First-principles data

Formula & Symmetry & Method & Remark & Result \\
\hline
GdNiO$_2$ & C2/m & HSE06 & - & calculated band gap 2.94 eV \\
Ca3Mg7Rh4 & C2/m & r2SCAN & - & electrons per atom (filled shells, Rh 4d) 9.1; band centre from the Fermi level (filled shells, Rh 4d) -1.82 eV \\
TbCuS$_2$ & P2$_1$/c & HSE06 & 4f levels left out & calculated least direct gap 2.18 eV \\
Fe3Al4 & C2/m & r2SCAN & - & electrons per atom (filled shells, Fe 3d) 6.9; band centre from the Fermi level (filled shells, Fe 3d) -2.53 eV; electrons per atom (filled shells, Al 3p) 2.3; band centre from the Fermi level (filled shells, Al 3p) -3.91 eV \\
Zr3TiNb3N8 & R-3m & r2SCAN & - & plasma frequency 5.10 eV; rms Fermi velocity 5.38 ×10⁵ m/s; resistivity times mean free path 11.2 ×10⁻¹⁶ Ω m²; lowest plasma frequency 4.32 eV; highest plasma frequency 5.45 eV; resistivity times mean free path along best axis 10.2 ×10⁻¹⁶ Ω m² \\
HfFeCoIn & F$\bar{4}$3m & r2SCAN & - & sizes of spin moments (with spin-orbit coupling, Fe) 2.26 μB; sizes of spin moments (with spin-orbit coupling, Co) 1.40 μB \\
Sc$_3$Zr$_3$RuBi$_2$ & P$\bar{6}$2m & r2SCAN & - & field gradient Vzz (Sc) -1.72 ×10²¹ V/m²; field gradient's asymmetry (Sc) 0.25; quadrupole coupling size (Sc) 9.12 MHz; highest NQR line (Sc) 1.94 MHz; field gradient Vzz (Zr) 3.91 ×10²¹ V/m²; field gradient's asymmetry (Zr) 0.78 \\
Cs3UF8 & P63mc & r2SCAN+U & - & volume 21.3 Å³/atom \\
MgZr & P-3m1 & r2SCAN & - & states at the Fermi level 0.56 per eV per atom \\
ordered Sr$_3$BiAs$_{0.5}$P$_{0.5}$ & P2$_1$/c & r2SCAN+rVV10 & - & bulk modulus 34 GPa \\
NaPbTaO$_5$ & C2/c & r2SCAN shifted to the HSE06 gap & - & refractive index at 589 nm (at 3° from a) 2.15; refractive index at 589 nm (along b) 2.22; refractive index at 589 nm (nearly perpendicular to the ab plane) 2.30 \\
Pd$_7$InSb$_2$As$_2$ & I4/mmm & r2SCAN & - & reflectance (450 nm) 62 %; reflectance (550 nm) 66 %; reflectance (633 nm) 68 %; reflectance (650 nm) 69 % \\
C$_{10}$H$_{10}$N$_4$PtS$_4$ & P$\bar{1}$ & r2SCAN+rVV10 & - & calculated least direct gap with spin-orbit coupling 0.38 eV \\
TaCo4Pd & F-43m & r2SCAN & - & states at the Fermi level per eV per atom of its element (Ta 5d) 0.76; states at the Fermi level per eV per atom of its element (Co 3d) 1.18; states at the Fermi level per eV per atom of its element (Pd 4d) 0.38 \\
Sr8CaP6 & R-3 & r2SCAN + SOC & - & valence spin splitting 0.00 meV; valence spin splitting coefficient α 0.00 eV Å; conduction spin splitting 0.00 meV; conduction spin splitting coefficient α 0.00 eV Å \\
Tl$_2$WCl$_6$ & I4/mmm & r2SCAN+U+rVV10 & - & mean Bader basin volume (Tl) 29.7 Å³; mean Bader basin volume (W) 12.7 Å³; mean Bader basin volume (Cl) 27.2 Å³ \\